DFT results

Q: What does PBE+D3(BJ) give for monoclinic HfTaSSe3 (Cm, No. 8)?
A: The lattice parameter a is 13.53 Å, the b is 3.534 Å, the c-axis lattice parameter is 6.144 Å and the interaxial angle β in the conventional cell is 117.0 degrees.

Q: What does DFT-PBE give for monoclinic iridium platinum silicide (IrPt3Si4) (Pm, No. 6)?
A: The lattice parameter a is 5.542 Å, the b is 3.619 Å and the c-axis lattice parameter is 6.021 Å.

Task: estimate the rVV10 result for trigonal PtOS (P3m1, No. 156).
Answer: lattice parameter a 3.412 Å, c-axis lattice parameter 4.407 Å, ρ 9.085 g/cc, average distance from each atom to its closest neighbor 2.248 Å and mean nearest-neighbour (NN) distance of sulfur for a coordination number of 3 2.317 Å

Task: estimate the DFT-r2SCAN result for monoclinic titanium iridium nickel silicide (Ti4IrNi3Si4) (Pm, No. 6).
Answer: lattice parameter a 6.178 Å, b 3.675 Å and c-axis lattice parameter 7.060 Å

Q: What does DFT-PBEsol give for rhombohedral gallium aluminum nitride (GaAlN2) (R3m, No. 160)?
A: The lattice parameter a is 3.138 Å and the c-axis lattice parameter is 15.37 Å.

Task: estimate the DFT-r2SCAN result for rhombohedral PbCdSeTe (R3m, No. 160).
Answer: lattice parameter a 4.329 Å and c-axis lattice parameter 21.20 Å

Q: What does DFT-r2SCAN give for ScSn3 (P63/mmc)?
A: The lattice parameter a is 6.302 Å, the c-axis lattice parameter is 5.732 Å, the ρ is 6.757 g/cc, the average distance from each atom to its closest neighbor is 3.118 Å and the minimum atomic pair distance r_min is 3.107 Å.

Q: What does DFT-r2SCAN give for a W_Ti center in B2 TiRu (25% W doping)?
A: The lattice parameter a is 3.077 Å, the average distance from the dopant site to its 8 nearest neighbors is 2.665 Å and the change in cell volume per atom is 0.737 %.

Task: estimate the DFT-r2SCAN result for a Sb_Si center (site 4 of 4) in trigonal TiSiC2 (P3m1, No. 156) (1 of 12 replaced).
Answer: lattice parameter a 3.204 Å, c-axis lattice parameter 21.44 Å, average distance from the dopant site to its 4 nearest neighbors 2.112 Å and change in cell volume per atom 1.765 %

Q: What does DFT-PBEsol give for hexagonal La-Y compound LaY2 (P-6m2, No. 187)?
A: The lattice parameter a is 3.613 Å and the c-axis lattice parameter is 17.23 Å.

Task: estimate the DFT-PBE result for Ge substituting for P in CsH2PO4 (P21/m) (1 in 4).
Answer: lattice parameter a 5.085 Å, b 6.553 Å, c-axis lattice parameter 8.122 Å, average distance from the dopant site to its 4 nearest neighbors 1.772 Å and change in cell volume per atom 6.643 %

Q: What does DFT-PBEsol give for Cd2NF (R-3m)?
A: The lattice parameter a is 3.440 Å, the c-axis lattice parameter is 16.53 Å, the ρ is 7.582 g/cc, the average distance from each atom to its closest neighbor is 2.363 Å and the minimum atomic pair distance r_min is 2.303 Å.

Task: estimate the DFT-PBEsol result for rhombohedral indium gallium oxide (InGaO3) (R-3, No. 148).
Answer: lattice parameter a 5.242 Å and c-axis lattice parameter 14.12 Å

Task: estimate the PBE+D3(BJ) result for a Te_Br center in hexagonal ruthenium bromide (RuBr3) (P63/mcm, No. 193) (1 of 18 replaced).
Answer: lattice parameter a 6.380 Å, c-axis lattice parameter 5.872 Å, average distance from the dopant site to its 2 nearest neighbors 2.532 Å and change in cell volume per atom -0.718 %

Task: estimate the DFT-PBE result for rhombohedral magnesium indium aluminum oxide (MgInAlO4) (R3m, No. 160).
Answer: lattice parameter a 3.316 Å, c-axis lattice parameter 25.41 Å, ρ 4.738 g/cc, average distance from each atom to its closest neighbor 1.961 Å and minimum atomic pair distance r_min 1.872 Å

Q: What does DFT-r2SCAN give for KNaH2SeS (Pm)?
A: The lattice parameter a is 4.266 Å, the b is 5.105 Å, the c-axis lattice parameter is 6.281 Å, the ρ is 2.156 g/cc, the average distance from each atom to its closest neighbor is 1.894 Å and the mean S NN distance is 1.346 Å.